DFT results

| Compound | Case | Method | Remark | Surface-normal component of the infrared intensity per cell [km/mol] |
|---|---|---|---|---|
| α-cristobalite SiO₂(101) surface with 4.9 single silanol groups per nm² | band of the Si-O stretch of OH bonded to Si (mixed with the motion of the slab's own bonds; one mode per cell) at the reacting site after the step Mo(CO)6 → Mo(CO)5* + CO, 1.6 nm² cell | r²SCAN+rVV10 | not checked against measurements; the product may have lower forms | 54 |
| otherwise H-passivated Si(001)-(2×1) surface | band of the rock of SiH3 bonded to Ge (4 modes per cell) at the reacting site after the step Si2H6(g) → SiH3* + SiH3* (at the two atoms of one dimer (bare Ge and bare Ge)), 2.4 nm² cell | GGA-PBEsol | not checked against measurements; the product may have lower forms | 0.5 |